{"formula": "In2Te3", "sg": "P-3m1", "xc": "r²SCAN+rVV10", "layer thickness between outermost nuclei [Å]": 6.99, "layer strain when freed [%]": -0.8, "layer spacing in the crystal [Å]": 10.04, "shortest contact between layers [Å]": 3.98}
{"formula": "Pd2Si (dipalladium silicide)", "sg": "P4/nmm", "case": "(111) slab, top layer Si, then Pd", "xc": "r²SCAN", "outer atoms move out from slab middle (Si) [Å]": -0.28}